Calculated properties

PBE+D3(BJ) predicts that an atomically thin sheet of Sb2SeTe2 (space group Pm) (thickness of 2 layers) (remark: doubtful) has an IP of 4.98 eV.

DFT-PBE gives a C_{N} center in ZrHfN (space group Pmn2_1) (25% C doping) a density of states within about 0.4 eV of the Fermi energy of 0.492 states/eV per atom.

DFT-PBE predicts that an atomically thin sheet of Sb2Te3 has a lattice parameter a of 4.314 angstrom and a distance between the outermost atomic planes of 7.409 angstrom.

In the lab, GaN (P63mc) shows an electron affinity of 4.11 eV (n-type). HSE06@PBE predicts that a (110)-oriented surface of β-GaN (9.5-Å-thick slab) has an E_vac − E_CBM of 3.84 eV.

MACE-MPA-0 (machine-learned potential) gives a (100)-oriented surface of ordered Ge0.75Si0.25 (space group C2/m) (19.5 Å slab, dangling bonds saturated with H) a γ (relative to bulk and molecular H2) of 0.251 J m⁻².

DFT-PBEsol gives a (010)-oriented surface of Ta2O5 (space group Cmmm) (13.1-Å-thick slab) an IP of 5.69 eV.

DFT (LDA) predicts that MgZnCl4 (space group C2/m) has a conduction-band effective mass of 0.43 m_e.

DFT (r2SCAN) gives Nb3CN2 (space group P-6m2) a lattice parameter a of 2.987 angstrom and a unit-cell parameter c of 8.594 angstrom.